DFT results

HISS gives CdSiGeO₅ (C2/c) a calculated minimum direct band gap of 5.214 eV.
PET-MAD-S 1.6 (machine-learned potential) predicts that Zr₃C₂Si (P6₃/mmc) has a bulk modulus K of 163 GPa.
WC gives BaSrAg₂Zn₂ (P3̄m1) a formation energy per atom of -0.23 eV atom⁻¹.
HSE06 hybrid DFT gives magnesium monosulfide (MgS) (P4₂/mnm) a calculated band gap E_g of 4.45 eV.
mBEEF predicts that Ta2PdSi2 (Immm) has a formation energy per atom of -0.54 eV atom⁻¹.
PET-OMat-S (machine-learned potential) gives cubic perovskite BaFeO₃ (at 6 GPa) (remark: without LO-TO splitting) a highest phonon wavenumber at q = 0 (without LO–TO splitting) of 461 cm⁻¹.
HISS predicts that AgCoPd₂As₂ (P4̄m2) (on the lattice of RhCoPd2As2) (remark: doubtful: the cell isn't fully relaxed) has a calculated band gap E_g of 0.00 eV.
HSE06+D3 predicts that AgNCO (Cmcm) (-0.8% biaxial strain in the (010) plane) (remark: doubtful: it relaxed to a cell whose proportions differ from the given one's by over 8%; without LO-TO splitting) has a highest phonon wavenumber at q = 0 (without LO–TO splitting) of 2293 cm⁻¹.
r2SCAN meta-GGA gives CdZn₂S₃ (Imm2) a crystallographic density D_x of 4.404 g/cm³, an average nearest-neighbor distance ⟨d_NN⟩ of 2.365 Å, a lattice parameter a of 3.900 Å, a b lattice parameter of 11.77 Å, a lattice constant c of 5.576 Å and a S-site bond length averaged over the 4 nearest neighbours of 2.405 Å.
PBEsol+D3 predicts that Te4AsP3Cl4 (P3m1) (remark: doubtful: it relaxed to a cell whose proportions differ from the given one's by over 8%) has a harmonic mean of the directional hole effective masses of 0.878 m_e, a maximum phonon frequency at Γ (simulation cell) of 340.5 cm⁻¹ and an alloy formation enthalpy from the P3m1 parent compounds TeAsCl and TePCl of 2.092 meV per atom.
HSE06 hybrid DFT predicts that LaPtP (P-6m2) (remark: doubtful: it includes the strain energy of another functional's geometry) has a formation energy per atom of -1.60 eV atom⁻¹.
r2SCAN+SOC gives Ta3MnRh4 (I4/mmm) a density of states within about 0.2 eV of the Fermi energy of 0.697 states/eV per atom, a maximum local spin moment of 3.715 Bohr magnetons and a magnitude of the largest atomic orbital magnetic moment of 0.021 Bohr magnetons.
Experiment gives Mg0.5Zn0.5O (alloy) a band gap of 4.5 eV (film, metastable solid solution). HSE06 hybrid DFT gives MgZnO2 (P4/nmm) (-3% biaxial strain in the (001) plane, other dimensions held) a calculated band gap E_g of 4.07 eV.
HSE06 hybrid DFT predicts that Sr2SnSe3 (P-3m1) has a calculated minimum direct band gap of 1.946 eV.
DFT (PBEsol) predicts that Ru₂IrNi₂Al₅ (P4mm) (+3% uniaxial strain along [100]) has a density of states within about 0.2 eV of the Fermi energy of 0.432 states/eV per atom, a strain energy E_s of 7.049 meV per atom and a tension-positive uniaxial stress of 5.928 GPa.
DFT-LDA predicts that TiS3 (Cmcm) (+0.75% biaxial strain in the (010) plane) has a lowest Γ-point phonon frequency excluding acoustic modes (imaginary reported as negative) of 61.22 cm⁻¹.
optB88-vdW gives Cs4Sr4AsPBi2 (I4mm) (remark: doubtful: it includes the strain energy of another functional's geometry) a formation energy per atom of -0.84 eV atom⁻¹.
DFT (PBEsol) predicts that barium fluorotitanate (BaTiF₆) (Cmme) (on the lattice of BaZrF6) (remark: without LO-TO splitting) has a highest phonon wavenumber at q = 0 (without LO–TO splitting) of 531 cm⁻¹.
r2SCAN meta-GGA predicts that Rh₃Zn (Pm3̄m) has a calculated band gap E_g of 0.00 eV.
AK13 gives Na2InGaS4 (I-4) (on the lattice of Na2InGaSe4) a mean electronic dielectric constant ε_∞ of 3.507, an isotropically averaged refractive index n(λ → ∞) of 1.873 and a birefringence (n_e − n_o) of 0.023.
PET-OMat-S (machine-learned potential) predicts that Cd₂MnS₃ (P6₃mc) (remark: not the ground state; without LO-TO splitting) has a highest phonon wavenumber at q = 0 (without LO–TO splitting) of 307 cm⁻¹.
HSE06 hybrid DFT predicts that half-Heusler DyPtBi has a density of states within about 0.4 eV of the Fermi energy of 1.328 states/eV per atom, a spin polarization near E_F of -97.82 % and a maximum local spin moment of 4.996 Bohr magnetons.
WC gives Mg₂NiGa₃ (Pmm2) (on the lattice of Mg2PdGa3) a density of states within about 0.2 eV of the Fermi energy of 0.371 states/eV per atom.
rVV10 gives YHBrI (P6₃mc) (+2% uniaxial strain along [0001]) a calculated band gap E_g of 2.99 eV.